We ran DFT (r2SCAN) on Na diffusing by the vacancy mechanism in iridium monosilicide (IrSi) in Pnma (substitutional on the Si site, paired with a Si vacancy, b < a < c setting, chemical potentials limited by the elemental phases or spontaneous vacancy formation, competing compounds neglected) (remark: this method missed its lab check; may not be converged with the cell's size; an upper bound; diffusion in real samples may be far faster) and found that its activation energy of diffusion with equilibrium vacancies, Ir-rich is 2.87 eV and its activation energy of diffusion with equilibrium vacancies, Si-rich is 4.33 eV.